compound	symmetry	system	functional	remark	calculated smallest direct gap [eV]	observed
KCl	-	-	GW (G0W0 from LDA)	-	7.978	band gap = 8.5 eV (NaCl structure, approximate value)
GeC5	P3m1	-	GW (G0W0 from PBE)	-	3.637	-
Al5P3As2	I-4m2	-2.25% biaxial strain in the (110) plane, other dimensions held	DFT (PBEsol)	-	1.289	-
Ge9Si7	P3m1	+1% biaxial strain in the (10-10) plane	GFN1-xTB (tight binding)	doubtful: the gap is so narrow that the bands may be crossed or inverted	0.589	-
GaAlN2	P3m1	-1% biaxial strain in the (0001) plane	HSE06@PBE	-	3.596	-
Pb2ZrTiO6	P4mm	-	GW (G0W0 from PBE)	-	3.565	-
Pb5SnSe6	P2/m	+1.6% biaxial strain in the (010) plane, other dimensions held	HSE06 hybrid DFT	-	0.582	-
MgSnO2	P4mm	at 2 GPa	PBE0@PBE	-	3.243	-
Pb4MgS4Se	Cm	-	GLLB-SC	-	1.621	-
Sc2ZrN2S2	P-6m2	on the lattice of In2ZrN2S2	HSEsol	-	1.791	-
TiSi3O8	P3	-	r2SCAN meta-GGA	-	4.864	-
MgCdS2	P3m1	-3% uniaxial strain along [11-20]	GW (G0W0 from PBE)	-	3.073	-